Computed values

Calculations on a 2D slab of GeMgO₆Sn₄ with MACE-MPA-0 (machine-learned potential) (remark: doubtful: the cell and its end members may not have kept one structure) yield an energy of mixing from MgSn5O6 and MgGe5O6 as such sheets of -0.802 meV/atom.